First-principles data

orthorhombic LaNiPtAl5 intermetallic [Imm2, no. 44] was studied in r2SCAN, where its mean interband ε2 from 800 to 2500 nm equals 27.